Within r2SCAN+rVV10, Fddd TiGe2(010) on R-3c Ga2O3(0001) is found to have a closest atomic contact across the interface of 2.20 Å and an interface dipole potential step ΔV of 0.375 eV.
Within r2SCAN with HSE06 band edges, an AlTa gate on a-HfO$_2$ (remark: a learned potential made the glass; doubtful) is found to have an E$_F$ − E$_v$ at the interface of 4.33 eV.
Within r2SCAN+rVV10, P-3m1 Sm2O2Se(01-11) on R-3m KLaO2(10-14) is found to have an interface separation energy of 0.781 J m⁻², a closest atomic contact across the interface of 2.31 Å and an interface dipole potential step ΔV of 1.76 eV.
Within r2SCAN+rVV10, orthorhombic PtSi(101) deposited on cubic YNiBi(110) is found to have a closest atomic contact across the interface of 2.33 Å and an interface dipole potential step ΔV of 1.48 eV.
a rhombohedral TlBiS$_2$(10$\bar{1}$4)/cubic NaBr(100) stack was studied in r2SCAN+rVV10 with HSE06 band edges, where its valence band offset E$_v$(TlBiS$_2$) − E$_v$(NaBr) equals 2.51 eV and its conduction band offset E$_c$(TlBiS$_2$) − E$_c$(NaBr) equals -2.43 eV.
an Au$_3$La gate on a-HfSiO$_4$ was studied in r²SCAN (remark: a learned potential made the glass; this method failed a lab check: effective work function on HfO₂), where its eWF equals 3.90 eV.
Within r2SCAN with HSE06 band edges, an Au$_3$Y gate on a-HfO$_2$ (remark: a learned potential made the glass; doubtful) is found to have an E$_F$ − E$_v$ at the interface of 4.09 eV.
Within r2SCAN+rVV10 with HSE06 band edges, P63/mmc Zr2N2S(0001) on P42/mnm CoF2(100) is found to have a valence band offset E$_v$(Zr$_2$N$_2$S) − E$_v$(CoF$_2$) of 1.84 eV and a conduction band offset E$_c$(Zr$_2$N$_2$S) − E$_c$(CoF$_2$) of -1.70 eV.
Within r²SCAN, a CaCd gate on a-HfO$_2$ (remark: a learned potential made the glass) is found to have a vacuum work function of the electrode cleaved from the insulator of 2.81 eV and an unrelaxed work of adhesion of 2.58 J m⁻².
La0.5Y0.5Al0.25Sc0.75O3/K0.5Ag0.5NbO3 on LaAl0.75Sc0.25O3(001) was studied in a dielectric-dependent hybrid + SOC, where its valence band offset E$_v$(La$_{0.5}$Y$_{0.5}$Al$_{0.25}$Sc$_{0.75}$O$_3$) − E$_v$(K$_{0.5}$Ag$_{0.5}$NbO$_3$) equals -0.607 eV, its calculated band gap of La$_{0.5}$Y$_{0.5}$Al$_{0.25}$Sc$_{0.75}$O$_3$ equals 6.42 eV and its calculated band gap of K$_{0.5}$Ag$_{0.5}$NbO$_3$ equals 2.39 eV.
Fd-3m Si(100) on Pca21 PtGeSe(010) was studied in r2SCAN+rVV10 with HSE06 band edges, where its valence band offset E$_v$(Si) − E$_v$(PtGeSe) equals 0.357 eV and its conduction band offset E$_c$(Si) − E$_c$(PtGeSe) equals 0.575 eV.
fcc Th(110) deposited on fcc Cu(110), coincidence cell 4 was studied in r2SCAN+rVV10, where its interface separation energy equals 3.13 J m⁻², its closest atomic contact across the interface equals 2.70 Å and its Φ(Th) − Φ(Cu) equals -1.36 eV.